Calculations on an O atom (bonded to 2 In and 2 Zn; 2.87 Å from the defect) at an O vacancy (charge +2; the missing O was bonded to 2 In and 2 Zn; nearest metals In at 2.1 Å, Zn at 2.2 Å, In at 2.6 Å, Zn at 2.8 Å and In at 3.4 Å) in amorphous 5:1:3 indium-gallium-zinc oxide with LAK on r2SCAN geometries (remark: such values missed their lab check; a learned potential made the glass; the sign means little, as η is near 1) yield a ¹⁷O NMR quadrupolar coupling parameter C_Q of 2.22 MHz. With rev-vdW-DF2, we obtain for Al(CH3CH(CH2)CH3)3F adsorbed at the Al termination of D0₂₃ ZrAl3(110) (remark: this method missed its lab check) a ΔEf [Al(s), CH4(g), HF(g), H2(g) reference] of 4.35 eV. With PBEsol ΔSCF on r2SCAN+rVV10 geometries, we obtain for an N atom (bonded to 2 C and Ti; one of 2 alike) of intact adsorbed Ti(NMe2)4 on clean C54-TiSi2(001) (areal coverage of 0.64 per square nanometer) (remark: its lab check passed, but had no case like this; the thin slab distorts; the surface is metastable, as it has a lower form; partly dissociated, with a bond stretched by over 18%) a N 1s core-level binding energy relative to EF (calibrated against one experimental peak) of 398.06 eV. Calculations on an O atom (bonded to 1 Ga and 2 Zn; 3.85 Å from the defect) at an O vacancy holding one H (charge -1; as H on metal; the missing O was bonded to 1 Ga and 3 Zn; nearest metals Zn at 1.8 Å, Zn at 1.9 Å, Ga at 2.3 Å, Zn at 2.4 Å and Zn at 3.3 Å) in a-GaZnO (Ga:Zn = 1:2) with r2SCAN (remark: not checked against measurements; a learned potential made the glass; metals trap two of the electrons, and in HSE06 such forms are almost never as stable as charge +1; includes a lasting rearrangement of the glass; without the cell's charged background, about 0.2 eV higher per unit of positive charge; with the core hole its sign may differ) yield a ΔEB(O 1s, initial state) with respect to the pristine-film O average of -0.60 eV and a defect-induced initial-state shift in the O 1s binding energy of the same atom of 0.02 eV. Calculations on one impact of a neutral 25 eV Kr atom on initially bare Si(100), with buckled dimers (p(2×2)), after adding 10.2 Cl per nm² (incident along the normal, aimed at a point 0.1 Å from the highest Si atom, on a line that passes 1.85 Å from Cl 1.0 Å above the top and 0.10 Å from Si at the top, slab at 0 K, depths below the host's highest atom, negative above it) with r2SCAN molecular dynamics (remark: one trajectory, not a mean) yield a depth coordinate of the projectile at time 1.3 fs of -4.38 Å, a depth coordinate of the projectile at time 9.8 fs of -3.74 Å, a depth coordinate of the projectile at time 18.5 fs of -3.09 Å, a depth coordinate of the projectile at time 27.4 fs of -2.44 Å, a depth coordinate of the projectile at time 37.8 fs of -1.81 Å and a depth coordinate of the projectile at time 43.2 fs of -1.58 Å. With harmonic transition-state theory on rev-vdW-DF2, we obtain for the reaction Si3H8* → SiH3SiH2* + SiH3* on Si-terminated PtSi(011) (axes b < a < c) precovered with 6.3 Cl per nm² (1.58 nm² surface supercell) (remark: this method missed its lab check on clean surfaces' barriers) a log10(kf/s⁻¹) at 200 °C of -8.1, a log10(kf/s⁻¹) at 300 °C of -4.7, a log10(kf/s⁻¹) at 400 °C of -2.3 and a log10(reaction probability per collision from the gas) at 300 °C, site blocking by the layer ignored of -18.4. Calculations on an intermediate of the gas-phase ligand exchange AlH(CH3CH(CH3)O)(CH3) + BH3 → AlH2(CH3CH(CH3)O) + BH2CH3 (on the singlet surface, new bonds made with the old ones still present) with ωB97X-D3(BJ) yield a r_B–C (bond formed during the reaction) of 1.70 Å and a Mayer bond index of the B-C bond that the reaction creates of 0.82. With HSE06 ΔSCF on r2SCAN geometries, we obtain for Al on La's site next to F on O's site in hexagonal La2O3 in P-3m1 (charge +1, on the O site with 6 La at 2.73 Å, atom: O with 1 Al at 1.80 Å and 3 La at 2.53 to 2.69 Å, 1.8 Å from the defect) (remark: such values missed their lab check) an O 1s XPS chemical shift vs. the equivalent site in the defect-free crystal of 0.52 eV and a ΔEB(O 1s) relative to the perfect-crystal O site average of 0.65 eV. With r2SCAN-D4/SMD//B3LYP-D4, we obtain for Si-C scission in SiF3-CH2OH by H3O⁺-mediated hydrolysis in water, modelling a low-k film before or after plasma exposure (associative attack at 1 molar etchant, with 3 more water molecules included explicitly) (remark: this method missed its lab check; probably too high, as the hydronium must stay beside the bond) a Gibbs free energy of association of the separated reactants into the reactant complex at 25 °C of 26.6 kJ mol⁻¹, a free energy of activation from the separated reactants to the first transition state at 25 °C (Si–O bond formation with 2 hydrogen transfers) of 50.6 kJ mol⁻¹, a free energy ΔG of the reaction intermediate referenced to infinitely separated reactants (adduct, 25 °C) of 32.1 kJ mol⁻¹, a ΔG(TS2) relative to separated reactants at 25 °C, Si–O forms, Si–C breaks and H transfers of 145.2 kJ mol⁻¹ and a relative free energy of the product complex (PC) at 25 °C, with the sum of the isolated reactants set to zero of -77.5 kJ mol⁻¹. Calculations on the Ti-Be pair (Ti_Al–Be_Al) in wurtzite AlN in P63mc, no. 186 (charge +1, spin 1/2, about Cs symmetry, nucleus: Be with 3 N at 1.70 to 1.78 Å, part of the defect, 2.56 Å from the atom with the most spin) with PBEsol on HSE06 geometries yield a ⁹Be Fermi contact parameter of -0.26 MHz, a dipolar hyperfine coupling constant T of ⁹Be (A∥ = a_iso + 2T) of -0.47 MHz, a quadrupole interaction constant eQV_zz/h for ⁹Be of 1.80 MHz and a Voronoi spin population of the atom of 0.011 electrons. With PBEsol, we obtain for the band of the O-H stretch of hydrogen-bonded OH bonded to Ga and In (one mode per cell) at the reacting site before the step O-ZrCl3* + H2O → O-ZrCl2(OH)* + HCl (earlier: ZrCl4 binds at O-H and loses Cl as HCl) on amorphous InGaZnO4 surface with 6.9 OH groups per nm² (1.2 nm² supercell) (remark: such values missed their lab check in r2SCAN+rVV10; one small patch, and a learned potential made the glass; other bonds also changed, which the equation doesn't show) a harmonic frequency of 3109 cm-1. Calculations on gaseous LaH(OiPr)2 (name: hydridodiisopropoxolanthanum) with binary-encounter-Bethe (BEB) theory on G0W0 levels//ωB97X-D3(BJ) (remark: not checked against measurements) yield a ⟨σ_ion v⟩ for Maxwellian electrons at kT_e = 2 eV of 1.1e-15 m³/s, a ⟨σ_ion v⟩ for Maxwellian electrons at kT_e = 3 eV of 7.6e-15 m³/s, a ⟨σ_ion v⟩ for Maxwellian electrons at kT_e = 5 eV of 4.3e-14 m³/s and a ⟨σ_ion v⟩ for Maxwellian electrons at kT_e = 10 eV of 2.1e-13 m³/s. Calculations on an O atom (bonded to 2 In and 2 Zn; 3.45 Å from the defect) at an O vacancy holding one H (charge +1; as H on metal; the missing O was bonded to 4 Zn; nearest metals Zn at 1.9 Å, Zn at 1.9 Å, Zn at 2.1 Å, Zn at 2.6 Å and Zn at 3.2 Å) in a-InZnO (In:Zn = 1:5) with r2SCAN (remark: such values missed their lab check; a learned potential made the glass) yield a ¹⁷O NMR quadrupolar coupling parameter C_Q of 2.27 MHz and an EFG tensor asymmetry of 0.22. With RPBE on rescaled r2SCAN geometries, we obtain for a free-standing [100] nanowire (d = 0.82 nm) of HfSi2 in Cmcm, no. 63 (12-atom Hf4Si8 repeat unit, axial transport at 300 K) (remark: not checked against measurements; partly reconstructed from the ideal cut) a G_ball of 3.10 G₀, a ballistic conductance normalised to cross-sectional area of 0.443 ×10¹⁵ S/m², a per-area ballistic conductance ratio (G/A)/(G/A)_bulk of 1.17 and a conductivity relative to bulk at the same constant relaxation time of 0.539. Calculations on an extra rhodium atom in a bond-switched, ordinary-density glassy SiO2 model (total charge -1, EF halfway between the band edges, sample mean over cells with the metal at each cell's lowest-energy site) with HSE06 on r2SCAN geometries (remark: not checked against measurements; the glass is a bond-switching model) yield a dissolution energy with respect to a free Rh atom of 0.81 eV. Calculations on the removal of one surface atom as SiCl2(g) on initially bare Si0.5Ge0.5(100), with buckled dimers (p(2×2)), after adsorbing 8.2 Cl per nm² (1.23 nm² cell) with HSE06//r2SCAN+rVV10 (remark: not checked against measurements; a rebuilt layer, which a real surface needn't reach; an upper bound; one random arrangement of the alloy) yield an energy required for removal at the least strongly held site found, any ligands being taken from the surface of 2.48 eV. Calculations on an H atom (neighbours In at 1.75 Å (which has 4 O); nearest O at 2.49 and 2.77 Å) at an O vacancy with one H 2.7 Å away (charge -1; as H on metal; the missing O was bonded to 3 In; the metals nearest to the vacant site are Ga at 1.6 Å, In at 2.1 Å, In at 2.1 Å, In at 2.2 Å and In at 3.9 Å) in amorphous In-Ga-Zn oxide (In:Ga:Zn = 10:1:1) with HSE06 on r2SCAN geometries (remark: such values missed their lab check, which had only other elements; a learned potential made the glass; it may ionize in a larger cell; metals trap two of the electrons, and in HSE06 such forms are almost never as stable as charge +1) yield a nuclear quadrupole coupling constant C_Q of ²H of 0.057 MHz and an EFG tensor asymmetry of 0.08. Calculations on an O atom (bonded to 1 In, 2 Ga and 1 Zn; 3.68 Å from the defect) at interstitial H (charge -1; as a hydroxyl; nearest metals Ga at 2.4 Å, In at 2.8 Å, Zn at 2.9 Å, Zn at 3.0 Å and Ga at 3.6 Å) in amorphous 3:2:1 indium-gallium-zinc oxide with HSE06 on r2SCAN geometries (remark: such values missed their lab check; a learned potential made the glass; it may ionize in a larger cell; metals trap two of the electrons, and in HSE06 such forms are almost never as stable as charge +1; includes a lasting rearrangement of the glass) yield a ¹⁷O NMR quadrupolar coupling parameter C_Q of -2.93 MHz. With HSE06 on r2SCAN geometries, we obtain for an In atom (bonded to 6 O; 2.50 Å from the defect) at interstitial H (charge -1; as a hydroxyl; nearest metals In at 2.5 Å, In at 2.5 Å, In at 2.7 Å, Zn at 2.8 Å and In at 2.9 Å) in a-InZnO (In:Zn = 1:1) (remark: such values missed their lab check, which had only other elements; a learned potential made the glass; it may ionize in a larger cell; metals trap two of the electrons, and in HSE06 such forms are almost never as stable as charge +1) a ¹¹⁵In C_Q of 144 MHz. Calculations on a surface Ru atom (bonded to H and 9 Ru; level with the adsorbate-free surface's top heavy atom) beside the adsorbed product of the step Ru(EtCp)2 → Ru(EtCp)* + EtCp* on pristine ruthenium (0001) substrate (areal coverage of 0.99 per square nanometer) with r2SCAN+rVV10 (remark: the product may have lower forms) yield a bonded Ru–H distance of 1.92 Å, a minimum bond distance r_min(Ru–Ru) of 2.56 Å and an upper end of the Ru–Ru bond-length range of 2.75 Å. With PBEsol on HSE06 geometries, we obtain for Hf on Si's site next to S on O's site in alpha-quartz SiO2 in P3221 (charge -1, spin 1/2, about C1 symmetry, nucleus: O with 1 Si at 1.59 Å and 1 Hf at 1.94 Å, 1.94 Å from the atom with the most spin) (remark: this charge is never the stable one) a ¹⁷O hyperfine coupling (Axx + Ayy + Azz)/3 of -13.3 MHz, an anisotropic part b of the ¹⁷O hyperfine interaction (A∥ = a_iso + 2b) of -1.39 MHz, a ¹⁷O quadrupolar coupling constant CQ of -2.67 MHz and a Voronoi spin population of the atom of 0.017 electrons. With PBEsol ΔSCF on r2SCAN+rVV10 geometries, we obtain for a Cl atom (in Cl2Ti; bonded to Ti, and to Co of the surface; one of 2 alike) of the adsorbed product of the step TiCl3* → TiCl2* + Cl* (earlier: TiCl4 dissociates at its bond to Cl) on pristine cobalt (0001) substrate (areal coverage of 1.19 per square nanometer) (remark: not checked against measurements; the product may have lower forms) a ΔBE(Cl 2p3/2) vs. Cl bonded to Ti in TiCl4(g) (adsorbate-free surface work function Φ added) of -2.39 eV. With r2SCAN, we obtain for an O atom (bonded to 1 In and 2 Zn; 2.72 Å from the defect) at interstitial H (charge +1; as a hydroxyl; nearest metals Zn at 2.4 Å, Ga at 2.4 Å, Zn at 2.6 Å, In at 2.7 Å and Ga at 3.3 Å) in amorphous In-Ga-Zn oxide (In:Ga:Zn = 1:1:4) (remark: not checked against measurements; a learned potential made the glass; includes a lasting rearrangement of the glass; without the cell's charged background, about 0.2 eV higher per unit of positive charge; with the core hole its sign may differ) a ΔEB(O 1s, initial state) with respect to the pristine-film O average of -0.48 eV and a defect-induced initial-state shift in the O 1s binding energy of the same atom of -0.43 eV. Calculations on the reaction Co(acac)3(g) + 2 SiH3CH3(g) → CoSi2(s) + 11/5 CH2CCCCH2(g) + 6 CO(g) + 121/10 H2(g) (acac: acetylacetonate) with ωB97M-V with measured sublimation enthalpies and rev-vdW-DF2's formation energy of the solid (remark: this method missed its lab check) yield a ΔH(298 K) of reaction of 15.30 eV.